DFT results

Cs2CePu2Se6 (C2/m) by r2SCAN+rVV10 → formation energy -1.83 eV per atom
Ca3MgSc3Te8 (R-3m) by r2SCAN+rVV10 → formation energy -1.52 eV per atom
Hf2Zn3Al (Pmm2) by r²SCAN → formation energy -0.36 eV per atom
NaLi4Ag3F12 (Im-3) by r²SCAN → formation energy -2.22 eV per atom
Na3MnV3S8 (R-3m) by r²SCAN → formation energy -1.23 eV per atom
ScB9N (R-3m) by r²SCAN → formation energy -0.55 eV per atom
ScZr2Fe9 (R-3m) by r²SCAN → formation energy -0.12 eV per atom
Zr2MnPt (P4/mmm) by r²SCAN → formation energy -0.56 eV per atom